DFT results

| compound | space group | system | theory | remark | result | measured |
|---|---|---|---|---|---|---|
| Cd3SeTe2 | Imm2 | (010) surface, 20.2 Å film | PBEsol | - | ionization potential 5.30 eV | - |
| PtSTe | P3m1 | - | PBE+D3(BJ) | - | density of states within about 0.2 eV of the Fermi level 0.264 states/eV per atom; mean Fermi velocity 4.973 10⁵ m/s | - |
| ZnHgTe2 | R3m | (11-20) surface, 11.3 Å film | HSEsol | - | computed band gap 1.47 eV | - |
| Au1 Ge1 Sc1(100) slab | P4/nmm | 9.5 Å film | PBE | - | mean distance to the nearest neighbour 2.724 Å; distance between the film's outermost nuclei 7.463 Å; shortest distance between two atoms 2.626 Å | - |
| Ag1 Cu1 In4 | I422 | - | r2SCAN | - | density of states within about 0.2 eV of the Fermi level 0.371 states/eV per atom | - |
| ordered CaSn0.5Ge0.5 | Amm2 | - | PBE | - | density of states within about 0.2 eV of the Fermi level 0.468 states/eV per atom; mean Fermi velocity 4.239 10⁵ m/s | - |
| CdO | Fm-3m | (001) surface, 4.7 Å film | SevenNet-0 (machine-learned potential) | - | surface energy 0.52 J/m² | CdO (Fm-3m): mean surface energy 0.5 J/m² (rough surface enthalpy from heat of dissolution of powder, heat of solution calorimetry) |
| schafarzikite-type ZnSb2O4 | - | - | PBE | - | lattice constant a 8.692 Å; lattice constant c 6.078 Å | a = 8.508, c = 5.932 Å (PbPb2O4 type) |
| ordered W0.5Mo0.5O3 | Pmc21 | free-standing 2D crystal, 2 layers | HSE06@PBE | doubtful | ionization potential 9.96 eV | - |
| La1 O6 Sc2 Y1(010) slab | Cm | 3.4 Å film | PBEsol | - | computed smallest direct gap 3.121 eV | - |
| Hf1 S2 | - | free-standing 2D crystal | HSE06 | - | computed band gap 2.15 eV | - |
| MgZn2O3 | Imm2 | (010) surface, 14.5 Å film | PBEsol | - | electron affinity 4.63 eV | - |
| In1 Se1 | R3m | free-standing 2D crystal, 1 layer | PBE+D4 | - | cleavage energy 0.31 J/m² | - |
| ordered Sn1.5Ge0.5SiN4 | Pm | - | LDA | - | formation energy -0.50 eV per atom | - |
| ordered YSc0.5In0.5N2 | R-3m | - | PBEsol | doubtful: it includes the strain energy of another functional's geometry | formation energy -1.60 eV per atom | - |
| Co2 Fe1 Pt3(010) slab | C2/m | 7.6 Å film | PBE | - | surface energy 2.10 J/m² | - |
| MoSi2-type Ti2Zn | - | V_Ti^{0}, 27-atom cell, Zn-rich | PBE | - | formation energy 1.89 eV | - |
| P1 Si1 | - | V_P^{0} (site 1 of 3) in a sheet, 36-atom cell | PBE | - | work function 4.89 eV | - |
| Au | - | thin film exposing the (311) face, about 12 Å thick, with Co for the outermost Au | PBE | - | density of states within about 0.2 eV of the Fermi level 0.902 states/eV per atom; spin polarisation near the Fermi level -64.74 %; largest spin moment on one atom 2.006 μB | - |
| Ba1 Br1 N1 Na2 | P4/mmm | - | TPSS | - | density of states within about 0.4 eV of the Fermi level 0.231 states/eV per atom | - |
| MoAl5 | P6322 | neutral Mo vacancy, 48-atom cell, Mo-rich | r2SCAN | doubtful | formation energy 3.33 eV | - |
| WMoN2 | P3m1 | neutral N vacancy (site 2 of 4), 32-atom cell, from the pure elements | PET-OMAD-S (machine-learned potential) | - | formation energy 1.63 eV | - |
| Sn3SeS2O3 | - | sheet | HSE03 | - | computed band gap 2.51 eV | - |
| Ce1 Na2 Se4 Y1(010) slab | C2/m | 4.2 Å film | PBEsol | - | ionization potential 3.31 eV | - |
| Ag2CuNiAu4Sn4 | C2/m | - | PET-OMat-S (machine-learned potential) | - | bulk modulus 75 GPa | - |
| Hf2 Si8 Ta1 Zr1 | C222 | - | RPBE | doubtful: it includes the strain energy of another functional's geometry | formation energy -0.48 eV per atom | - |
| ordered TiVGe0.5Si3.5 | C2 | - | SevenNet-0 (machine-learned potential) | - | bulk modulus 159 GPa | - |
| Hf1 S2 Se2 W1 | P3m1 | S_Se^{0} (next to 3 W), 24-atom cell, from the pure elements | rev-vdW-DF2 | - | formation energy -0.45 eV | - |
| HfZrBr4Cl4 | P2 | - | r2SCAN | doubtful: it includes the strain energy of another functional's geometry | energy of mixing from HfZrCl8 and HfZrBr8 in the P2 structure 0.103 meV/atom | - |
| ScVB2 | P21/m | (010) surface, 9.2 Å film | PBEsol | - | density of states within about 0.2 eV of the Fermi level 0.670 states/eV per atom | - |
| Ge1 O8 Sn2 Ti1 | R3m | - | MACE-MPA-0 (machine-learned potential) | - | formation energy -1.91 eV per atom | - |
| ordered In0.6Al0.4P0.2As0.8 | Cm | Zn_Al (site 2 of 2), 1 in 6 | LDA | doubtful: it includes the strain energy of another functional's geometry | substitution energy 1.06 eV | - |